| Compound | Symmetry | Functional | Peak n-type ZT at 600 K with the lattice thermal conductivity scaled from 300 K |
|---|---|---|---|
| MgHg2CdSe4 | I-42m | derived from AMSET without the carriers' screening of phonons (r²SCAN's bands fitted to HSE06's, with spin-orbit coupling), and from the phonons' Boltzmann equation (r²SCAN+rVV10) | 0.41 |